According to r²SCAN, the (10-17) Sn3Si2O(PO4)6 surface (R-3) (remark: may be polar) has a specific surface energy of 1.4 J/m2.

At the r2SCAN+rVV10 level, the (001) surface of AgZnInSe3 (Cm) shows a specific surface energy of 0.5 J/m2.

At the r²SCAN level, the (110) LiAgZn4Al2O8 surface (Pm) shows a specific surface energy of 0.9 J/m2.

At the r²SCAN level, a (11-1)-oriented surface of niobium dioxide (NbO2) (P21/c) shows a specific surface energy of 1.2 J/m2.

At the r2SCAN+U+rVV10 level, the (11-2) TaVO5 surface (C2/c) shows a specific surface energy of 0.9 J/m2.

According to r²SCAN, the (11-21) hexagonal tricopper arsenide surface (P63cm) has a specific surface energy of 0.6 J/m2.

At the r²SCAN level, the (10-11) Pt3AuPb4 surface (P-3m1) shows a specific surface energy of 0.7 J/m2.

At the r²SCAN level, the (012) ThTiN2 surface (Pnma) shows a specific surface energy of 1.8 J/m2.

At the r2SCAN+U level, the (101) Ni5Al2O8 surface (Immm) shows a specific surface energy of 2.1 J/m2.

At the r²SCAN level, the (103) KAlSb4 surface (Pnma) (remark: perhaps lowered by a distortion) shows a specific surface energy of 0.5 J/m2.

According to r2SCAN+rVV10, the (110) Sb3TeSe3 surface (I-43m) has a specific surface energy of 0.2 J/m2.

At the r²SCAN level, the (0001) Ti13Ir8Sn3O3 surface (R-3m) shows a specific surface energy of 1.6 J/m2.

According to r²SCAN, the (0001) surface of BiZn6Al6Ir5O24 (P-3m1) has a specific surface energy of 0.7 J/m2.

According to r2SCAN+rVV10, the (001) CdS2 surface (P-421m) has a specific surface energy of 0.3 J/m2.

At the r2SCAN+rVV10 level, the (10-1) Sc3SiSe2 surface (C2/c) shows a specific surface energy of 0.8 J/m2.

At the r2SCAN+rVV10 level, the (111) surface of Pb2Pa2O7 (Fd-3m) (remark: may be polar) shows a specific surface energy of 1.4 J/m2.

At the r²SCAN level, the (001) Ba2PbCeO6 surface (P21/c) shows a specific surface energy of 0.9 J/m2.

According to r²SCAN, the (331) W3Ni2CP surface (Fd-3m) (ISPIN = 1) has a specific surface energy of 2.8 J/m2.

At the r2SCAN+U+rVV10 level, the (312) MnSbS2Br surface (C2/m) shows a specific surface energy of 0.4 J/m2.

At the r²SCAN level, the (02-21) Co3Be2Al surface (P-3m1) (ISPIN = 1) shows a specific surface energy of 2.9 J/m2.

At the r²SCAN level, the (10-13) surface of ScRhTe (P63mc) shows a specific surface energy of 1.0 J/m2.

At the r²SCAN level, the (110) NaMg26Se26I surface (F-43m) shows a specific surface energy of 0.5 J/m2.

At the r²SCAN level, the (201) Sc5Pt2In4 surface (Pbam) shows a specific surface energy of 1.4 J/m2.

At the r²SCAN level, the (100) LaZr3N4 surface (Pm-3m) shows a specific surface energy of 0.7 J/m2.

At the r2SCAN+rVV10 level, a (011)-oriented surface of indium vanadate (InVO4) (P-1) shows a specific surface energy of 0.8 J/m2.

At the r2SCAN+rVV10 level, the (0001) surface of NaSc2Te4 (R-3m) shows a specific surface energy of 0.2 J/m2.

According to r²SCAN, the (001) KYPt2 surface (Pmmn) has a specific surface energy of 0.1 J/m2.

According to r²SCAN, the (0001) NdBN2 surface (R-3c) has a specific surface energy of 1.4 J/m2.

At the r2SCAN+rVV10 level, the (010) SbAsO3 surface (P21/c) shows a specific surface energy of 0.1 J/m2.

According to r²SCAN, the (11-26) Ta4MnAl7 surface (R-3m) has a specific surface energy of 2.0 J/m2.

According to r²SCAN, the (011) surface of ZnO (Cmcm) has a specific surface energy of 1.1 J/m2.

At the r2SCAN+rVV10 level, the (0001) Ta2BS2 surface (R-3m) shows a specific surface energy of 0.2 J/m2.